Cu in Fm-3m, Al-Mo pair (Al on Cu's site and Mo on Cu's site), 108-site supercell by r2SCAN meta-GGA → Al-Mo distance (in the most stable configuration found) 2.64 Å